crystal & case & theory & remark & log10 of the prefactor in s⁻¹ (including the zero-point term, 900 °C) \\
\hline
low-k organosilicate glass (SiCOH) with a 2:3 CH3:Si ratio (Si$_{27}$C$_{18}$O$_{45}$H$_{54}$ supercell) & reaction Si-O + HF → Si-F + H-O of one molecule with one Si-O bond, at one 1.63 Å bond picked as typical, with the attacked Si bonded to 3 O and 1 C, and the leaving O to 2 Si at an angle of 145° to the bond & transition-state theory on r2SCAN+rVV10 & not checked against measurements; the glass is a bond-switching model; no tunnelling or back reaction & 11.6 \\
amorphous SiCN:H with a hydrogen content of 39 at.% (simulation cell Si$_{36}$N$_{22}$C$_{28}$H$_{54}$) & reaction Si-H + H2 → Si-H + H2 of one molecule with one Si-H bond, at one 1.5 Å bond picked as typical, with the attacked Si bonded to 1 H, 1 N and 2 C, and the leaving H to 1 Si & transition-state theory on r2SCAN+rVV10 & not checked against measurements; the glass is a bond-switching model; other bonds change too; no tunnelling or back reaction & 8.9 \\